With LDA, we obtain for rhombohedral LaLuMgO6Si [R3, No. 146] (remark: doubtful: it includes the strain energy of another functional's geometry) an alloy formation enthalpy from the R-3 parent compounds MgLa2SiO6 and MgLu2SiO6 of 22.70 meV/atom.